Compound  Space group  Functional  Result  experimental value
KMgNiCl6  C2, monoclinic  r2SCAN+U+rVV10 shifted to the HSE06 gap  static index of refraction (electronic only) 2.02; ion-clamped dielectric constant 4.09; 589 nm refractive index 1.28; long-wavelength birefringence 0.536; Δn(589 nm) 0.659; direct absorption onset at α = 1 μm⁻¹ 1.48 eV  -
NiMoO(PO4)2  Pnma, orthorhombic  r2SCAN+U shifted to the HSE06 gap  static index of refraction (electronic only) 1.98; ion-clamped dielectric constant 3.93; 589 nm refractive index 2.14; long-wavelength birefringence 0.196; Δn(589 nm) 0.378; direct absorption onset at α = 1 μm⁻¹ 2.42 eV  -
gallium(III) chloride  C2/m, monoclinic  r2SCAN+rVV10 shifted to the HSE06 gap  static index of refraction (electronic only) 1.70; ion-clamped dielectric constant 2.88; 589 nm refractive index 1.72; long-wavelength birefringence 0.073; Δn(589 nm) 0.078; Abbe's number 40  -
CaYAgTe3  Cmcm  r2SCAN+rVV10 shifted to the HSE06 gap  static index of refraction (electronic only) 2.92; ion-clamped dielectric constant 8.55; 589 nm refractive index 3.36; long-wavelength birefringence 0.058; Δn(589 nm) 0.162; direct absorption onset at α = 1 μm⁻¹ 1.70 eV  -
yttrium orthoborate  Cmcm, orthorhombic  r2SCAN shifted to the HSE06 gap  static index of refraction (electronic only) 1.73; ion-clamped dielectric constant 2.99; 589 nm refractive index 1.75; long-wavelength birefringence 0.051; Δn(589 nm) 0.053; Abbe's number 59  -
Cs2NaCrO4  P21, monoclinic  r2SCAN+U shifted to the HSE06 gap  static index of refraction (electronic only) 1.80; ion-clamped dielectric constant 3.23; 589 nm refractive index 1.87; long-wavelength birefringence 0.027; Δn(589 nm) 0.059; direct absorption onset at α = 1 μm⁻¹ 2.51 eV  -
TlMn(SeO4)2  C2/m, monoclinic  r2SCAN shifted to the HSE06 gap  static index of refraction (electronic only) 1.83; ion-clamped dielectric constant 3.34; 589 nm refractive index 1.87; long-wavelength birefringence 0.080; Δn(589 nm) 0.092; direct absorption onset at α = 1 μm⁻¹ 3.83 eV  -
Rb2SrPbCl6  P21/c  r2SCAN shifted to the HSE06 gap with spin–orbit coupling  static index of refraction (electronic only) 1.73; ion-clamped dielectric constant 3.00; 589 nm refractive index 1.77; long-wavelength birefringence 0.008; Δn(589 nm) 0.009; Abbe's number 26  -
RbNa2TiF6  Pnnm, orthorhombic  r2SCAN+U shifted to the HSE06 gap  static index of refraction (electronic only) 1.42; ion-clamped dielectric constant 2.02; 589 nm refractive index 1.43; long-wavelength birefringence 0.007; Δn(589 nm) 0.007; Abbe's number 76  -
Tl3Sc3HfS8  R-3m  r2SCAN shifted to the HSE06 gap  static index of refraction (electronic only) 2.66; ion-clamped dielectric constant 7.09; 589 nm refractive index 2.93; long-wavelength birefringence 0.048; Δn(589 nm) 0.059; direct absorption onset at α = 1 μm⁻¹ 2.63 eV  -
Li3GdI2Br4  C2, monoclinic  r2SCAN+rVV10 shifted to the HSE06 gap  static index of refraction (electronic only) 1.87; ion-clamped dielectric constant 3.48; 589 nm refractive index 1.90; long-wavelength birefringence 0.046; Δn(589 nm) 0.054; Abbe's number 33  -
bismuth(III) telluride  R3m, rhombohedral  r2SCAN shifted to the HSE06 gap with spin–orbit coupling  static index of refraction (electronic only) 5.47; ion-clamped dielectric constant 30.0; 589 nm refractive index 4.49; long-wavelength birefringence 0.432; Δn(589 nm) 1.065; direct absorption onset at α = 1 μm⁻¹ 0.39 eV  Bi2Te3 (R-3m): refractive index = 9 (at 15000 nm); Bi2Te3 (phase not stated): electronic permittivity = 85 (in the basal plane, 15 K, infrared reflectance)
CaMgSnF6  P312, trigonal  r2SCAN shifted to the HSE06 gap  static index of refraction (electronic only) 1.59; ion-clamped dielectric constant 2.52; 589 nm refractive index 1.61; long-wavelength birefringence 0.013; Δn(589 nm) 0.012; Abbe's number 33  -
RbLi(BH4)2  Cmc21  r2SCAN shifted to the HSE06 gap  static index of refraction (electronic only) 1.56; ion-clamped dielectric constant 2.44; 589 nm refractive index 1.58; long-wavelength birefringence 0.011; Δn(589 nm) 0.012; Abbe's number 50  -
C15H13MnNO5  P-1  r2SCAN+rVV10 shifted to the HSE06 gap  static index of refraction (electronic only) 1.77; ion-clamped dielectric constant 3.15; 589 nm refractive index 1.86; long-wavelength birefringence 0.158; Δn(589 nm) 0.229; direct absorption onset at α = 1 μm⁻¹ 2.64 eV  -
C18H28MnN6O2S2  P-1, triclinic  r2SCAN+rVV10 shifted to the HSE06 gap  static index of refraction (electronic only) 1.70; ion-clamped dielectric constant 2.91; 589 nm refractive index 1.74; long-wavelength birefringence 0.168; Δn(589 nm) 0.189; Abbe's number 30  -
TlNdP4O12  P21/c  r2SCAN shifted to the HSE06 gap  static index of refraction (electronic only) 1.69; ion-clamped dielectric constant 2.84; 589 nm refractive index 1.70; long-wavelength birefringence 0.006; Δn(589 nm) 0.007; Abbe's number 57  -
Tl2IrI2Br4  C2/m, monoclinic  r2SCAN+rVV10 shifted to the HSE06 gap  static index of refraction (electronic only) 2.95; ion-clamped dielectric constant 8.68; 589 nm refractive index 2.45; long-wavelength birefringence 0.887; Δn(589 nm) 0.366; direct absorption onset at α = 1 μm⁻¹ 0.90 eV  -
NdTeF  P4/nmm, tetragonal  r2SCAN shifted to the HSE06 gap  static index of refraction (electronic only) 2.83; ion-clamped dielectric constant 7.98; 589 nm refractive index 3.10; long-wavelength birefringence 0.264; Δn(589 nm) 0.299; direct absorption onset at α = 1 μm⁻¹ 1.40 eV  -
RbTlI2  R-3m, rhombohedral  r2SCAN shifted to the HSE06 gap with spin–orbit coupling  static index of refraction (electronic only) 2.01; ion-clamped dielectric constant 4.05; 589 nm refractive index 2.12; long-wavelength birefringence 0.023; Δn(589 nm) 0.034; Abbe's number 13  -
CaC8O4F4·4H2O  P21/m, monoclinic  r2SCAN+rVV10 shifted to the HSE06 gap  static index of refraction (electronic only) 1.68; ion-clamped dielectric constant 2.83; 589 nm refractive index 1.72; long-wavelength birefringence 0.242; Δn(589 nm) 0.275; Abbe's number 27  -
Pb9O4Br10  P4/n, tetragonal  r2SCAN+rVV10 shifted to the HSE06 gap  static index of refraction (electronic only) 2.30; ion-clamped dielectric constant 5.31; 589 nm refractive index 2.42; long-wavelength birefringence 0.055; Δn(589 nm) 0.072; Abbe's number 15  -
NaZn2(HPO4)(PO4)  P-1, triclinic  r2SCAN shifted to the HSE06 gap  static index of refraction (electronic only) 1.55; ion-clamped dielectric constant 2.41; 589 nm refractive index 1.56; long-wavelength birefringence 0.024; Δn(589 nm) 0.024; Abbe's number 73  -
BaHfWN4  P21/m, monoclinic  r2SCAN shifted to the HSE06 gap  static index of refraction (electronic only) 2.43; ion-clamped dielectric constant 5.92; 589 nm refractive index 2.55; long-wavelength birefringence 0.203; Δn(589 nm) 0.220; Abbe's number 15  -
Th9PaO20  P-1  r2SCAN shifted to the HSE06 gap  static index of refraction (electronic only) 2.06; ion-clamped dielectric constant 4.22; 589 nm refractive index 2.12; long-wavelength birefringence 0.028; Δn(589 nm) 0.056; direct absorption onset at α = 1 μm⁻¹ 2.37 eV  -
Eu2BiVO6  Cmc21  r2SCAN shifted to the HSE06 gap  static index of refraction (electronic only) 2.91; ion-clamped dielectric constant 8.46; 589 nm refractive index 1.80; long-wavelength birefringence 0.520; Δn(589 nm) 0.109; direct absorption onset at α = 1 μm⁻¹ 1.07 eV  -
Sr11(CN2)2N6  P42/mnm, tetragonal  r2SCAN shifted to the HSE06 gap  static index of refraction (electronic only) 2.28; ion-clamped dielectric constant 5.21; 589 nm refractive index 2.67; long-wavelength birefringence 0.171; Δn(589 nm) 0.283; direct absorption onset at α = 1 μm⁻¹ 1.83 eV  -
Na6TiCl8  R-3m, rhombohedral  r2SCAN+U shifted to the HSE06 gap  static index of refraction (electronic only) 1.61; ion-clamped dielectric constant 2.60; 589 nm refractive index 1.63; Abbe's number 44; direct absorption onset at α = 1 μm⁻¹ 5.86 eV; theoretical blueshift of the absorption onset from the bandgap 2.95 eV  -
ordered Rb0.5Na0.5GaH4  R-3, rhombohedral  r2SCAN shifted to the HSE06 gap  static index of refraction (electronic only) 1.63; ion-clamped dielectric constant 2.65; 589 nm refractive index 1.66; long-wavelength birefringence 0.007; Δn(589 nm) 0.008; Abbe's number 31  -
Rb2CuAsCl6  Fm-3m, cubic  r2SCAN+rVV10 shifted to the HSE06 gap  static index of refraction (electronic only) 2.37; ion-clamped dielectric constant 5.62; 589 nm refractive index 2.75; direct absorption onset at α = 1 μm⁻¹ 2.74 eV; theoretical blueshift of the absorption onset from the bandgap 1.28 eV; direct absorption onset at α = 10 μm⁻¹ 2.74 eV  -
Ba4AgSb3O12  Im-3m  r2SCAN shifted to the HSE06 gap  static index of refraction (electronic only) 2.15; ion-clamped dielectric constant 4.64; 589 nm refractive index 2.26; direct absorption onset at α = 1 μm⁻¹ 1.63 eV; theoretical blueshift of the absorption onset from the bandgap 0.38 eV; direct absorption onset at α = 10 μm⁻¹ 3.23 eV  -
Tl2PbBe2F8  R-3m  r2SCAN shifted to the HSE06 gap with spin–orbit coupling  static index of refraction (electronic only) 1.77; ion-clamped dielectric constant 3.15; 589 nm refractive index 1.81; long-wavelength birefringence 0.018; Δn(589 nm) 0.025; Abbe's number 31  -